When Hf0.5Zr0.5O2:Ca (Pca2₁, 6.25% cation-site substitution, 3.12% of O sites vacant for charge balance) ((001) film with ε_xx = ε_yy = +2% in the film plane, one quasirandom Hf15Zr15Ca2O62 supercell, monodomain, index 1 for the long axis, index 3 for the polarization direction relative to fluorite) is calculated with DFT (r2SCAN) (remark: not checked against measurements), the stiffness coefficient C44 is 77 GPa, the stiffness coefficient C55 is 52 GPa and the stiffness coefficient C66 is 83 GPa.
When the CoAl(110)/wz-GaN(0001)/CoAl(110) stack in short circuit (single-domain film of 8 cation layers, abrupt interfaces, CsCl-type CoAl coherently strained to the film) is calculated with PBEsol with a finer k-mesh on r2SCAN+rVV10 geometries (remark: the same calculation in r2SCAN+rVV10 missed its lab check; sensitive to spin; includes any change in the interface's bonding), the electron barrier with polarization pointing away from the electrode minus that with it pointing toward the electrode is -0.74 eV.
We ran hybrid DFT (HSE06) on a complex of a vacant aluminum site and a germanium-on-aluminum substitution (VAl–GeAl) in corundum (Al2O3) (charge -1, spin 1/2, about C1 symmetry, nucleus: O with 3 Al at 1.87 to 1.99 Å, with the most spin) and found that its a_iso(¹⁷O) is -53.4 MHz, its anisotropic ¹⁷O hyperfine coupling constant b (A∥ = a + 2b) is -124 MHz, its C_Q(¹⁷O) is -13.1 MHz, its asymmetry parameter η is 0.21, its ∫(ρ↑ − ρ↓) dV over the atom's Voronoi cell is 0.804 electrons and its spin-up minus spin-down s occupation in the atom's PAW sphere is 0.013 electrons.
We ran ωB97X-D3(BJ) on gaseous InCl2(OH)⁻ (doublet, anion of: dichloro(hydroxo)indium) and found that its minimum center–ligand bond length r(In–Cl) is 2.443 Å, its max. central atom-ligand distance d(In-Cl) is 2.460 Å, its d(In–O) is 2.051 Å, its bond angle ∠(Cl–In–Cl) is 108 degrees, its narrowest Cl–In–O angle is 102 degrees and its θ_max(Cl–In–O) is 109 degrees.
We ran ωB97X-D3(BJ) on the gas-phase reaction MoCl5 + SiF(OH)(OSiH3)2 → Mo(OSiF(OSiH3)2)Cl4 + HCl (second reactant: a molecular model of a silanol beside a fluoride; surface modeled: silica) and found that its reaction entropy ΔS_r (298 K, 1 bar) is -70.8 J/(mol K) and its change in zero-point energy on reaction is -6.5 kJ mol⁻¹.
We ran RPBE on the Ta adatom on the Si-terminated C40 TaSi2(10-10) surface (topmost atoms moved to the most favorable positions found, as-cut periodicity retained) (remark: not checked against measurements; its lowest form is Ta on Si's site plus Si adatom; this form of the face wouldn't be stable in equilibrium) and found that its effective formation energy, measured from the perfectly stoichiometric bulk crystal at 300 °C is 1.54 eV.
We ran rev-vdW-DF2//r2SCAN+rVV10 on the reaction [C6H5N]H* + Ta(NtBu)(NMe2)3 → [C6H5N]Ta(NtBu)(NMe2)2* + HNMe2 (Ta(NtBu)(NMe2)3 = (tert-butylimido)tris(dimethylamido)tantalum) at a full inhibitor layer of aniline (bound by aniline → C6H6N* + ½ H2; 2.0 per nm²) on bare tungsten(110) (1.48 nm² of surface per supercell) (remark: not checked against measurements) and found that its apparent barrier (transition state vs. separated reactants) is 0.01 eV, its transition-state energy relative to the adsorbed state is 0.97 eV, its adsorbed-product state energy with respect to the isolated reactants is -1.20 eV and its reaction energy from the separated reactants to the separated products is -0.82 eV.
We ran DFT (r2SCAN) on Pd on Sc's site in Al3Sc in Pm-3m (remark: not checked against measurements) and found that its formation energy relative to the most stable Pd site in the extreme Al-rich limit, where a native defect has zero formation energy is 0.00 eV, its formation energy relative to the most stable Pd site in the extreme Sc-rich limit, where a native defect has zero formation energy is 3.41 eV and its defect formation energy relative to the lowest-energy Pd site, with chemical potentials halfway between their extremes is 1.68 eV.
We ran RPBE//rev-vdW-DF2 on the reaction Ni(CO)* → Ni* + CO* on Ni/Si-terminated NiSi(111) and found that its intrinsic activation energy of the surface step, from the adsorbed reactant is 1.40 eV.
When the reaction Ni(tmeda)Cl2* + SiI3* → Ni(tmeda)Cl* + SiClI3* on Si-terminated NiSi2(111) (tmeda: tetramethylethylenediamine) is calculated with RPBE//rev-vdW-DF2 (remark: this method puts whole depositions too far uphill), the energy of reaction with all species adsorbed separately is -0.34 eV.
We ran transition-state theory on rev-vdW-DF2//r2SCAN+rVV10 on the reaction SiHCl3(g) → SiHCl2* + Cl* (dissociative adsorption) at two neighbouring atoms of a step's edge (bare Si and bare Si) on otherwise H-covered Si(001)-2×1 with unrebonded SB steps (4.73 nm² cell) (remark: r2SCAN+rVV10 missed its lab check on barriers; a higher saddle may lie on the way; a spin crossing wasn't calculated) and found that its log10(rate/s⁻¹) per free site from the gas at 1 Torr, 400 °C is 0.7, its log10(rate/s⁻¹) per free site from the gas at 1 Torr, 600 °C is 0.8, its log10(rate/s⁻¹) per free site from the gas at 1 Torr, 800 °C is 1.0, its log10(rate/s⁻¹) per free site from the gas at 1 Torr, 1000 °C is 1.1, its log10(k/s⁻¹) from the adsorbed state at 400 °C is 9.2 and its log10(k/s⁻¹) from the adsorbed state at 600 °C is 9.8.
When cyclo[CCH2CHCHCHCHCHCH]* → cyclo[CCHCHCHCHCHCHCH]* + H* on θ-CuAl2(001) with Al termination is calculated with harmonic transition-state theory on optB88-vdW//rev-vdW-DF2 (remark: the same calculation in rev-vdW-DF2 missed its lab check on barriers), the log10 of the forward rate constant in s⁻¹ at 200 °C is 3.2, the log10 of the forward rate constant in s⁻¹ at 300 °C is 5.1, the log10 of the forward rate constant in s⁻¹ at 400 °C is 6.5 and the log10 of the backward rate constant in site⁻¹ s⁻¹ at 300 °C and unit coverages is 6.2.
When an isolated pair of neutral In and Xe atoms (lowest electronic state found, classical scattering by the repulsive part of the potential, by centre-of-mass energy) is calculated with scalar-relativistic ωB97M-V (remark: not checked against measurements), the momentum-transport cross section for collisions at 100 eV is 5.89 Å², the momentum-transport cross section for collisions at 300 eV is 3.72 Å², the momentum-transport cross section for collisions at 1000 eV is 2.11 Å² and the momentum-transport cross section for collisions at 3000 eV is 1.13 Å².
When an O atom (bonded to 2 In, 1 Ga and 1 Zn; to 1 In, 1 Ga and 1 Zn without the defect; 2.60 Å from the defect) at an O vacancy holding two H (charge +2; as one H on metal and a hydroxyl; the missing O was bonded to 3 In and 1 Zn; nearest metals In at 2.0 Å, In at 2.3 Å, In at 2.4 Å, Zn at 2.4 Å and Zn at 3.0 Å) in non-crystalline InGaZnO4 is calculated with LAK on r2SCAN geometries (remark: such values missed their lab check; a learned potential made the glass; the sign means little, as η is near 1), the ¹⁷O quadrupole coupling constant (C_Q) is -2.44 MHz.
When the aqueous cleavage of the B-O bond of B(OH)2-OSi(OH)3 (a cluster model of borosilicate glass) by OH⁻ with N(CH3)4⁺ (associative reaction path, 1 M etchant as a preformed complex, 3 added explicit waters) is calculated with PBE0-D3(BJ)/SMD//B3LYP-D4 (remark: this method missed its lab check), the free energy of activation ΔG_act (25 °C, max. rise from reactants or any prior minimum) is 40.3 kJ mol⁻¹ and the log10 of the Eyring rate constant per bond (s⁻¹) at 25 °C and 1 M preassociated etchant is 5.7.
We ran HSE06 ΔSCF on r2SCAN+rVV10 geometries on a C atom (in a molecule with no bond to the surface; bonded to 3 H and N; one of 6 alike) of intact adsorbed SiH(NMe2)3 on α-cristobalite SiO2(101) with 4.9 single silanols per nm² (coverage 0.61 per nm²) (remark: its lab check passed, but had no case like this) and found that its BE(C 1s) relative to E_vac of the surface prior to adsorption (single-line experimental calibration) is 290.85 eV.